Task: estimate the HSE06 on r2SCAN geometries result for a Zn atom (bonded to 4 O; 2.43 Å from the defect) at interstitial H (charge +1; as a hydroxyl; nearest metals Zn at 2.4 Å, In at 2.6 Å, In at 2.9 Å, In at 3.1 Å and Ga at 3.2 Å) in low-density amorphous InGaZnO4 (5.24 g/cm³) (remark: such values missed their lab check; a learned potential made the glass).
Answer: quadrupole coupling C_Q of ⁶⁷Zn -22.0 MHz